Computed values

Calculations on N-for-O substitution in amorphous HfO2 and amorphous SiO2 sandwiched between TiN(001) electrodes with 1.7 extra O per nm² (7.2 Å from the electrode's outer plane at interface 1 (with the amorphous HfO2), in the amorphous HfO2, at a site bonded to 3 Hf, 8.6×10¹³ per cm²) with HSE06 (remark: one site in one model; the charge is unsure) yield a defect charge state with E_F aligned to the electrode Fermi level of -1 e.
With HSE06, we obtain for C-for-O substitution in the amorphous HfO2 layer of an Ru(0001)-electrode stack (in a-HfO2, 9.2 Å from the outermost atomic plane of the electrode at interface 1, coordinated by 3 Hf, 10.5×10¹³ cm⁻²) (remark: one site in one model; includes a false magnetism of the electrode) a defect charge state with E_F aligned to the electrode Fermi level of 3 e, a defect-induced gain in Bader electrons of the electrode of 1.16, a nearest-neighbor distance of the C atom, to O of 1.360 angstrom and a net atomic charge of C from Bader analysis of 0.58 e.
With r2SCAN, we obtain for N replacing O in the TiN(001) / a-Al2O3 / TiN(001) stack with 5.2 O atoms per nm² in excess (in a-Al2O3, 5.3 Å from the outermost atomic plane of the electrode at interface 1, coordinated by 3 Al, 8.6×10¹³ cm⁻²) (remark: one site in one model; the defect moves or rebonds away from this site) a defect charge state with E_F aligned to the electrode Fermi level of 2 e, a defect-induced gain in Bader electrons of the electrode of 0.72, a net atomic charge of N from Bader analysis of -0.83 e and a nearest-neighbor distance of the N atom, to O of 1.370 angstrom.